Formula & Space group & Functional & ΔH$_{f}$ [eV/atom] \\
\hline
ScAg3P2O8 & C2/m & PBEsol & -1.9 \\